Simulation summary

We ran r²SCAN+SOC on Ir2ZnGa (space group P4/mmm, no. 123) and found that its cell volume per atom is 14 Å³/atom. We ran DFT-r2SCAN on CrCu3As2 (space group P-4m2, no. 115) and found that its cell volume per atom is 14 Å³/atom. We ran DFT-HSE06 on Hg2PbGeP4 (space group I-4, no. 82) and found that its cell volume per atom is 24 Å³/atom. When β1-Cu3Al (space group Fm-3m, no. 225) (+0.75% axial strain in the [111] direction) is calculated with PET-OMat-S (machine-learned potential), the cell volume per atom is 12 Å³/atom. When SrFe2SiP (space group I4mm, no. 107) is calculated with MACE-MPA-0 (machine-learned potential), the cell volume per atom is 17 Å³/atom. We ran r²SCAN+SOC on AuInAt4 (space group I-4) and found that its cell volume per atom is 45 Å³/atom. When ZrC2 (space group P6/mmm) is calculated with DFT-PBEsol, the cell volume per atom is 9 Å³/atom. We ran WC on SrBaCu2As2 (space group P-3m1, no. 164) and found that its cell volume per atom is 23 Å³/atom. When Ta3W2Rh (space group P4/mmm, no. 123) is calculated with DFT-PBEsol, the cell volume per atom is 16 Å³/atom. We ran PET-OMat-S (machine-learned potential) on Lu2SiSe (space group P4/mmm, no. 123) and found that its cell volume per atom is 23 Å³/atom. When In4GaAlP6 (space group P3m1, no. 156) is calculated with PET-OMAD-S+D3(BJ) (machine-learned potential), the cell volume per atom is 23 Å³/atom. We ran DFT-HSE06 on MgZn3Te4 (space group P3m1, no. 156) and found that its cell volume per atom is 30 Å³/atom. When CsVSe3 (space group C2221) is calculated with DFT-r2SCAN, the cell volume per atom is 29 Å³/atom. When CsGeSbCl6 (space group P312, no. 149) is calculated with DFT (LDA), the cell volume per atom is 33 Å³/atom. We ran DFT-PBEsol on Ti6PtGa (space group Pm-3, no. 200) and found that its cell volume per atom is 16 Å³/atom. When Pd3IrGeSi3 (space group R3) is calculated with N12, the cell volume per atom is 14 Å³/atom.